DFT (PBEsol) run on Sc₄FeAl₃ [P4/mmm] finished: density of states within about 0.2 eV of the Fermi energy = 0.371 states/eV per atom